r2SCAN gives dicobalt boride [I4/mcm] (evaluated at temperature T = 600 K) (remark: metallic, and in good metals electrons carry most of the heat; by PBEsol, their part is 49 W/(m K) at 300 K; the lattice part leaves out scattering by electrons, so may be too high) a lattice contribution to the thermal conductivity of 6.8 W/(m K), an isotope-pure lattice thermal conductivity (LTC) of 6.8 W/(m K), a κ_lat (grain size 100 nm) of 5.1 W/(m K), a lattice component of thermal diffusivity of 1.5 mm²/s, a volumetric heat capacity at constant volume of 4.56 MJ/(m³ K) and an anharmonic phonon line width in % of frequency (heat-capacity-weighted average) of 7.0.
r2SCAN gives TaRuAs [F-43m] (evaluated at temperature T = 600 K) a lattice contribution to the thermal conductivity of 13 W/(m K), an isotope-pure lattice thermal conductivity (LTC) of 13 W/(m K), a κ_lat (grain size 100 nm) of 9.0 W/(m K), a lattice component of thermal diffusivity of 5.6 mm²/s, a volumetric heat capacity at constant volume of 2.34 MJ/(m³ K) and an anharmonic phonon line width in % of frequency (heat-capacity-weighted average) of 0.79.
r2SCAN predicts that HoMoO4F [P21/c] (evaluated at temperature T = 300 K) has a lattice thermal conductivity along the a axis of 2.7 W/(m K), a phonon thermal conductivity along b of 2.3 W/(m K) and a lattice thermal conductivity along [001] of 3.0 W/(m K).
r2SCAN+U gives MnCr2F8 [I-42m] (evaluated at temperature T = 600 K) a lattice thermal conductivity along the a axis of 3.0 W/(m K), a phonon thermal conductivity along b of 3.0 W/(m K) and a lattice thermal conductivity along [001] of 1.6 W/(m K).
r2SCAN predicts that LiSr3RuO6 [R-3c] (evaluated at temperature T = 300 K) has a lattice thermal conductivity along the a axis of 3.1 W/(m K), a phonon thermal conductivity along b of 3.1 W/(m K) and a lattice thermal conductivity along [001] of 3.4 W/(m K).
r2SCAN+rVV10 gives ordered Mg0.5Cd0.5Se [Cm] (evaluated at temperature T = 300 K) a lattice thermal conductivity along the a axis of 4.3 W/(m K), a phonon thermal conductivity along b of 5.7 W/(m K) and a lattice thermal conductivity along [001] of 5.0 W/(m K).
r2SCAN gives Ca2CuCoN2 [Pmmm] (evaluated at temperature T = 300 K) a lattice contribution to the thermal conductivity of 18 W/(m K), an isotope-pure lattice thermal conductivity (LTC) of 19 W/(m K), a κ_lat (grain size 100 nm) of 14 W/(m K), a lattice component of thermal diffusivity of 8.0 mm²/s, a volumetric heat capacity at constant volume of 2.30 MJ/(m³ K) and an anharmonic phonon line width in % of frequency (heat-capacity-weighted average) of 1.1.
r2SCAN gives Tb2O(SeO3)2 [P42/ncm] (at 300 K) a lattice thermal conductivity along the a axis of 2.4 W/(m K), a phonon thermal conductivity along b of 2.4 W/(m K) and a lattice thermal conductivity along [001] of 3.8 W/(m K).
r2SCAN gives ZrSnO4 [C2/c] (evaluated at temperature T = 300 K) a lattice contribution to the thermal conductivity of 6.6 W/(m K), an isotope-pure lattice thermal conductivity (LTC) of 6.6 W/(m K), a κ_lat (grain size 100 nm) of 4.7 W/(m K), a lattice component of thermal diffusivity of 2.4 mm²/s, a volumetric heat capacity at constant volume of 2.72 MJ/(m³ K) and an anharmonic phonon line width in % of frequency (heat-capacity-weighted average) of 2.4.
r2SCAN+rVV10 gives Rb4SiTe4 [P42/nmc] (at 300 K) a lattice contribution to the thermal conductivity of 0.60 W/(m K), an isotope-pure lattice thermal conductivity (LTC) of 0.60 W/(m K), a κ_lat (grain size 100 nm) of 0.50 W/(m K), a lattice component of thermal diffusivity of 0.63 mm²/s, a volumetric heat capacity at constant volume of 0.95 MJ/(m³ K) and an anharmonic phonon line width in % of frequency (heat-capacity-weighted average) of 4.1.
r2SCAN gives cadmium metagermanate ilmenite (evaluated at temperature T = 300 K) a lattice contribution to the thermal conductivity of 8.8 W/(m K), an isotope-pure lattice thermal conductivity (LTC) of 9.0 W/(m K), a κ_lat (grain size 100 nm) of 5.3 W/(m K), a lattice component of thermal diffusivity of 3.2 mm²/s, a volumetric heat capacity at constant volume of 2.77 MJ/(m³ K) and an anharmonic phonon line width in % of frequency (heat-capacity-weighted average) of 1.8.
r2SCAN+U predicts that Ca2AlVO5 [Cm] (evaluated at temperature T = 600 K) has a lattice contribution to the thermal conductivity of 2.4 W/(m K), an isotope-pure lattice thermal conductivity (LTC) of 2.4 W/(m K), a κ_lat (grain size 100 nm) of 2.3 W/(m K), a lattice component of thermal diffusivity of 0.76 mm²/s, a volumetric heat capacity at constant volume of 3.19 MJ/(m³ K) and an anharmonic phonon line width in % of frequency (heat-capacity-weighted average) of 5.5.